Computed values

crystal; symmetry; method; result
hexagonal Au2 La1 Sn1; P6_3/mmc, #194; r²SCAN; "Sn 5s electron count per atom (filled states) 1.5; Sn 5s-band center vs. EF (occupied states) -7.21 eV; Sn 5p electron count per atom (filled states) 3.0; Sn 5p-band center vs. EF (occupied states) -2.54 eV"
monoclinic Li1 Na1 Np1 S3; P2_1/m, #11; r²SCAN; "Np 6d electron count per atom (filled states) 2.3; Np 5f electron count per atom (filled states) 3.9; occupied Np 5f band center relative to the valence band maximum -0.72 eV; S 3p electron count per atom (filled states) 4.7; occupied S 3p band center relative to the valence band maximum -1.88 eV"
trigonal Ag1 Cr2 Ga1 O8; P-3, #147; r²SCAN; "Cr 3d electron count per atom (filled states) 3.9; occupied Cr 3d band center relative to the valence band maximum -4.44 eV; O 2p electron count per atom (filled states) 4.7; occupied O 2p band center relative to the valence band maximum -3.02 eV"
CeOBr2; P63/mmc; r2SCAN+rVV10; "Ce 5d electron count per atom (filled states) 1.5; occupied Ce 5d band center relative to the valence band maximum -2.93 eV; Ce 4f electron count per atom (filled states) 0.9; occupied Ce 4f band center relative to the valence band maximum -1.54 eV; O 2p electron count per atom (filled states) 4.5; occupied O 2p band center relative to the valence band maximum -2.79 eV"
orthorhombic dysprosium aluminate; -; r²SCAN; "Dy 5d electron count per atom (filled states) 1.2; occupied Dy 5d band center relative to the valence band maximum -2.63 eV; Al 3p electron count per atom (filled states) 0.7; occupied Al 3p band center relative to the valence band maximum -3.71 eV; O 2p electron count per atom (filled states) 5.1; occupied O 2p band center relative to the valence band maximum -2.07 eV"
trigonal As2 Eu1 Mn2; P-3m1, #164; r²SCAN; "Eu 5d electron count per atom (filled states) 1.6; Eu 4f electron count per atom (filled states) 6.9; Eu 4f-band center vs. EF (occupied states) -0.34 eV; Mn 3d electron count per atom (filled states) 5.5; Mn 3d-band center vs. EF (occupied states) -3.78 eV; As 4s electron count per atom (filled states) 1.6"
rhombohedral Be2 F8 Na2 Sr1; R-3m, #166; r²SCAN; "F 2p electron count per atom (filled states) 5.7; occupied F 2p band center relative to the valence band maximum -1.34 eV"
Ba4TaP4; P42/nmc; r2SCAN+rVV10; "Ba 5p electron count per atom (filled states) 6.0; Ba 5p-band center vs. EF (occupied states) -14.21 eV; Ta 5d electron count per atom (filled states) 4.0; P 3p electron count per atom (filled states) 4.5; P 3p-band center vs. EF (occupied states) -2.75 eV"
monoclinic Au2 La3 Sn2; C2/m, #12; r²SCAN; "Sn 5s electron count per atom (filled states) 1.4; Sn 5s-band center vs. EF (occupied states) -7.25 eV; Sn 5p electron count per atom (filled states) 2.9; Sn 5p-band center vs. EF (occupied states) -1.93 eV"
orthorhombic europium(II) tetraborate; Pmn2_1, #31; r²SCAN; "Eu 5d electron count per atom (filled states) 0.7; occupied Eu 5d band center relative to the valence band maximum -7.09 eV; Eu 4f electron count per atom (filled states) 7.0; occupied Eu 4f band center relative to the valence band maximum -0.07 eV; B 2p electron count per atom (filled states) 0.8; occupied B 2p band center relative to the valence band maximum -10.02 eV"
tetragonal Al1 Hf2 In1; P4/mmm, #123; r²SCAN; "Al 3p electron count per atom (filled states) 2.2; Al 3p-band center vs. EF (occupied states) -3.03 eV"
rhombohedral boron subnitride B13N2; -; r²SCAN; "B 2p electron count per atom (filled states) 1.8; B 2p-band center vs. EF (occupied states) -6.75 eV; N 2p electron count per atom (filled states) 3.3; N 2p-band center vs. EF (occupied states) -9.59 eV"
monoclinic K2 Li2 Se4 U1; C2/m, #12; r2SCAN+rVV10; "K 3p electron count per atom (filled states) 6.0; occupied K 3p band center relative to the valence band maximum -14.41 eV; U 6d electron count per atom (filled states) 2.4; U 5f electron count per atom (filled states) 2.9; occupied U 5f band center relative to the valence band maximum -1.02 eV; Se 4p electron count per atom (filled states) 4.9"
cubic Cr1 Ga1 Ru1 Ti1; F-43m, #216; r²SCAN; "Ti 3d electron count per atom (filled states) 2.9; Ti 3d-band center vs. EF (occupied states) -2.44 eV; Cr 3d electron count per atom (filled states) 5.0; Cr 3d-band center vs. EF (occupied states) -2.70 eV; Ru 4d electron count per atom (filled states) 7.4; Ru 4d-band center vs. EF (occupied states) -2.85 eV"
monoclinic Ag2 Ga1 La8; C2/m, #12; r²SCAN; "La 5d electron count per atom (filled states) 2.3; La 5d-band center vs. EF (occupied states) -1.13 eV; La 4f electron count per atom (filled states) 0.1; La 4f-band center vs. EF (occupied states) -0.80 eV; Ag 4d electron count per atom (filled states) 9.7; Ag 4d-band center vs. EF (occupied states) -5.15 eV"
rhombohedral As1 Ba2 Br1; R-3m, #166; r2SCAN+rVV10; "Ba 5p electron count per atom (filled states) 6.0; occupied Ba 5p band center relative to the valence band maximum -12.89 eV; As 4s electron count per atom (filled states) 1.8; occupied As 4s band center relative to the valence band maximum -8.27 eV; As 4p electron count per atom (filled states) 5.0; occupied As 4p band center relative to the valence band maximum -0.34 eV"
monoclinic Hf1 N4 Na2 U1; P2/m, #10; r²SCAN; "U 6d electron count per atom (filled states) 2.0; occupied U 6d band center relative to the valence band maximum -3.29 eV; U 5f electron count per atom (filled states) 2.6; occupied U 5f band center relative to the valence band maximum -1.73 eV; Hf 5d electron count per atom (filled states) 2.0; occupied Hf 5d band center relative to the valence band maximum -2.90 eV"
FeOF; Pmn21; r2SCAN+U; "Fe 3d electron count per atom (filled states) 5.6; occupied Fe 3d band center relative to the valence band maximum -5.35 eV; O 2p electron count per atom (filled states) 5.1; occupied O 2p band center relative to the valence band maximum -2.28 eV; F 2p electron count per atom (filled states) 5.7; occupied F 2p band center relative to the valence band maximum -4.03 eV"
Ba2MgS3; Pnma; r2SCAN+rVV10; "Ba 5p electron count per atom (filled states) 6.0; occupied Ba 5p band center relative to the valence band maximum -11.70 eV; S 3p electron count per atom (filled states) 5.5; occupied S 3p band center relative to the valence band maximum -1.17 eV"
IrPt3; R-3m; r²SCAN; "Ir 5d electron count per atom (filled states) 7.8; Ir 5d-band center vs. EF (occupied states) -3.60 eV; Pt 5d electron count per atom (filled states) 8.9; Pt 5d-band center vs. EF (occupied states) -3.64 eV"
triclinic C10H10BrO5P; P-1, #2; r2SCAN+rVV10; "O 2p electron count per atom (filled states) 4.8; occupied O 2p band center relative to the valence band maximum -4.42 eV; Br 4p electron count per atom (filled states) 5.0; occupied Br 4p band center relative to the valence band maximum -2.27 eV"
Fr2KZrOF5; I4mm; r²SCAN; "K 3p electron count per atom (filled states) 6.0; occupied K 3p band center relative to the valence band maximum -11.12 eV; Zr 4d electron count per atom (filled states) 1.7; occupied Zr 4d band center relative to the valence band maximum -2.81 eV; O 2p electron count per atom (filled states) 5.0; occupied O 2p band center relative to the valence band maximum -0.21 eV"
orthorhombic Cs1 Hf1 Li1 Se3; Cmcm, #63; r2SCAN+rVV10; "Cs 5p electron count per atom (filled states) 6.0; occupied Cs 5p band center relative to the valence band maximum -8.14 eV; Hf 5d electron count per atom (filled states) 2.6; Se 4p electron count per atom (filled states) 4.9; occupied Se 4p band center relative to the valence band maximum -2.06 eV"
cubic Ir1 Pt1 Sc1 Zn1; F-43m, #216; r²SCAN; "Zn 3d electron count per atom (filled states) 10; Zn 3d-band center vs. EF (occupied states) -7.43 eV"
rhombohedral P1 S4 Se3 Y8; R-3m, #166; r²SCAN; "Y 4d electron count per atom (filled states) 2.2; P 3p electron count per atom (filled states) 3.9; P 3p-band center vs. EF (occupied states) -3.60 eV; Se 4p electron count per atom (filled states) 4.7; Se 4p-band center vs. EF (occupied states) -4.98 eV; S 3p electron count per atom (filled states) 4.6"
tetragonal Ga1 Mn1 Pd14; P4/mmm, #123; r²SCAN; "Ga 4p electron count per atom (filled states) 2.0; Ga 4p-band center vs. EF (occupied states) -3.93 eV"
monoclinic As4 Ni1 Rh1; P2_1/c, #14; r²SCAN; "Ni 3d electron count per atom (filled states) 8.7; Ni 3d-band center vs. EF (occupied states) -2.25 eV; Rh 4d electron count per atom (filled states) 8.2; Rh 4d-band center vs. EF (occupied states) -2.55 eV; As 4s electron count per atom (filled states) 1.7; As 4s-band center vs. EF (occupied states) -10.75 eV"
orthorhombic Co1 La2 P1; Amm2, #38; r²SCAN; "P 3p electron count per atom (filled states) 3.8; P 3p-band center vs. EF (occupied states) -3.26 eV"
Na4NiPoO6; P-1; r2SCAN+U; "Ni 3d electron count per atom (filled states) 8.2; occupied Ni 3d band center relative to the valence band maximum -2.49 eV; Po 6p electron count per atom (filled states) 1.4; occupied Po 6p band center relative to the valence band maximum -4.68 eV; O 2p electron count per atom (filled states) 5.1; occupied O 2p band center relative to the valence band maximum -2.08 eV"
Cs2SrU2O7; I4/mmm; r2SCAN+U; "Cs 5p electron count per atom (filled states) 5.9; occupied Cs 5p band center relative to the valence band maximum -8.32 eV; U 6d electron count per atom (filled states) 1.7; occupied U 6d band center relative to the valence band maximum -3.98 eV; U 5f electron count per atom (filled states) 2.6; occupied U 5f band center relative to the valence band maximum -1.58 eV"
orthorhombic C1 N2 Zr3; Immm, #71; r²SCAN; "Zr 4d electron count per atom (filled states) 2.5; Zr 4d-band center vs. EF (occupied states) -4.14 eV; C 2p electron count per atom (filled states) 3.3; C 2p-band center vs. EF (occupied states) -3.63 eV; N 2p electron count per atom (filled states) 4.2; N 2p-band center vs. EF (occupied states) -4.97 eV"
rhombohedral S3 Se1 Zn4; R3m, #160; r²SCAN; "Zn 3d electron count per atom (filled states) 10; occupied Zn 3d band center relative to the valence band maximum -6.50 eV; Se 4p electron count per atom (filled states) 5.2; occupied Se 4p band center relative to the valence band maximum -2.48 eV; S 3p electron count per atom (filled states) 5.2; occupied S 3p band center relative to the valence band maximum -3.02 eV"